Simulation summary

DFT-LDA run on Ca4SiIBr3 (P-43m, no. 215) (remark: doubtful: the cell and its end members may not have kept one structure) finished: energy of mixing from Ca4SiBr4 and Ca4SiI4 in the P-43m structure = 37.86 meV/atom